First-principles data

When EuZnIn$_{12}$Se$_7$S$_7$ (space group No. 143) is calculated with r²SCAN+rVV10, the E$_{form}$ is -0.63 eV/atom.